DFT results

Formula; Space group; Case; Method; Remark; Result
silver at the [1-10] tilt Σ11 (113) symmetric coincidence-site-lattice grain boundary in FCC Rh; -; areal solute density 1/0.84 nm⁻²; GGA-PBEsol; the same calculation in r2SCAN missed its lab check; lowest segregation energy, referenced to a substitutional site in bulk Rh (negative values favour segregation) -0.35 eV
monoclinic IGZO; P2/m; interstitial Ga (Ga_i), Ga and Zn ordered in rows, charge +2, spin 1/2, about Cs symmetry, nucleus: O with 1 Ga at 2.00 Å and 3 In at 2.12 to 2.21 Å, 2.12 Å from the atom with the most spin; DD-PBE0 on HSE06 geometries; this charge is never the stable one; "¹⁷O Fermi contact term -63.4 MHz; axial component of the ¹⁷O hyperfine tensor, (A∥ − A_iso)/2 -10.2 MHz; ¹⁷O quadrupolar coupling constant C_Q -1.77 MHz; Voronoi atomic spin population ρ 0.065 electrons"
Si(100)-(2×1):H with one H on each dimer atom; -; etch step (*Si)2(*SiH)SiH + HCl(g) → (*Si)(*SiH)SiHCl + *SiH (HCl breaking the Si-Si back bond), periodic surface cell, 1.18 nm² in area; HSE06-D3(BJ)//r2SCAN+rVV10; not checked against measurements; "adsorption energy before reaction (negative if bound) -0.22 eV; reaction energy ΔE_r from the isolated reactants to the product -0.19 eV"
Te on S's site in free-standing monolayer 1T-HfS2; -; -; HSE06; -; "stable charge state at midgap Fermi level 0.00 e; highest thermodynamically stable charge state 2 e; minimum stable defect charge q_min 0.00 e"
trigonal tantalum hemicarbide; P-3m1; vacancy-mediated Ni diffusion, on the Ta sublattice, in a pair with one Ta vacancy; PBEsol on r2SCAN geometries; "not checked against measurements; activation energies built on it missed their lab check"; "migration barrier within the (001) plane 3.28 eV; E_m (3D), upper bound 4.65 eV; highest saddle-point energy for solute jumps, relative to the most stable solute–vacancy pair 2.22 eV"
alpha-cristobalite SiO2 (101) surface carrying 4.9 × 10¹⁴ single silanols/cm²; -; "band of the antisymmetric C-H stretch of CH3 bonded to N (the lower in wavenumber of 2 such; 2 modes per cell) at the reacting site after the step O-H* + SiMe2(NMe2)2 → O-SiMe2(NMe2)* + HNMe2, computational cell 1.6 nm² in area"; GGA-PBEsol; the product may have lower forms; average length of the stretching bonds 1.106 Å
monoclinic HfO2; P21/c; In on Hf's site next to a vacancy of O, on the O site with 3 Hf neighbours at a mean 2.08 Å, net spin 0 μB at charge -1 and 1 μB at charge -2; r²SCAN; one charge would lose its carrier to a band; "ΔQ (-1/-2) 2.26 amu^½ Å; ΔR_max between charge states -1 and -2 0.14 Å"
Co/Si-terminated CoSi(100) with one Si atom 3.0 Å below the surface replaced by I; -; -; r2SCAN+rVV10 on rescaled rev-vdW-DF2 geometries; "the same calculation in rev-vdW-DF2 missed its lab check on pure metals; the slab may have a lower magnetic state; the clean slab may be magnetic"; I_Si defect formation energy with chemical potentials fixed by gas-phase HI minus ½ H2 for I and the elemental solid for Si 5.53 eV
gaseous SF2; -; name: sulfur difluoride; ωB97X-D3(BJ); -; zero-point energy correction 0.128 eV
Au(111) with a terrace Cl coverage of 0.9 nm⁻²; -; etch step *AuCl + *Cl → AuCl2(g) (the Au is an adatom, and takes Cl from the terrace), periodic surface cell, 1.16 nm² in area; rev-vdW-DF2//r2SCAN+rVV10; "not checked against measurements; the saddle may be that of another motion"; "activation energy 0.12 eV; reverse barrier from the adsorbed products 0.64 eV"
a (111) superlattice of perovskite SrTiO3 and BaTiO3; -; 3 and 1 cation planes in turn, stress-free, space group Cm; HSE06 on r2SCAN+rVV10 geometries; not checked against measurements; calculated bandgap 3.51 eV
β-gallia; -; Cr-for-Ga substitution (Cr_Ga), Ga_oct site, q = 0, total spin moment 3 μ_B per defect, 1×10²⁰ defects cm⁻³; PBEsol (partly with r2SCAN force constants) + T-matrix and Boltzmann transport; "the same calculation in r2SCAN missed its lab check; leaves out scattering by the defect's spin or reorientation; the longest shear waves are probably too slow"; mean inverse phonon lifetime at 1 THz from defect-induced force-constant changes alone 0.033 ns⁻¹
W native oxide, modeled as a-WO3 with 4.1 OH/nm²; -; inhibitor layer of butylphosphonic acid (bound by BuPO3H2 + OH* → PC4H10O3* + H2O), 1.46 nm² of surface per supercell; optB88-vdW//r2SCAN+rVV10; "r2SCAN+rVV10 missed its lab check on layers' densities and losses; one patch of a glass that a learned potential made"; differential adsorption reaction energy per molecule, 0 → 0.7 molecules/nm² (negative = exothermic) -1.31 eV
near-interfacial W-on-In defect (H added) in Al2O3 (amorphous) on In2O3(001) (bixbyite); -; 3.7 Å from interface 1, on the bixbyite In2O3 side; HISS; "one site in one model; one charge is only metastable; the passivant doesn't stay bonded at the defect; the same calculation in HSE06 missed its lab check"; ε(+2/+1) above E_V of bixbyite In2O3 4.05 eV
the reaction Ru(hfac)2(CO)2* + O* → Ru(CF3C(O)CC(CF3)O)(hfac)(CO)2* + OH* on Ru(0001); -; hfac: hexafluoroacetylacetonate; RPBE//rev-vdW-DF2; this method puts whole depositions too far uphill; reaction energy at infinite separation of the adsorbed species 0.01 eV
aqueous half-reaction [Sn(OH)2(H2O)4]²⁺ + 2 H⁺ + 2 e⁻ ⇌ [Sn(H2O)5]²⁺ + H2O; -; -; DLPNO-CCSD(T)/CBS//B3LYP-D4 plus ωB97M-V/SMD solvation with no outer waters; "the same calculation in ωB97M-V/SMD missed its lab check; the method's mean absolute error on like measurements is 0.29 V"; standard reduction potential vs. SHE 0.44 V